First-principles data

DFT-r2SCAN gives carbon substituted on a Si site at the CSL interface between C54-type TiSi2(001) and bcc Ta(110) (substituting for Si 0.2 Å from the interface plane, one solute atom per 1.18 nm², matched at 6:15 surface cells, rotated by 10.7°, Ta strained by 1.6% and 0.2%, with a the shortest axis and c the longest) (remark: not checked against measurements; an idealized interface, with no sites tried inside the Ta; a lower, rearranged form isn't counted) a segregation energy from its most stable form, off the lattice sites beside an empty Si site, in bulk TiSi2 (negative if bound) of -2.20 eV.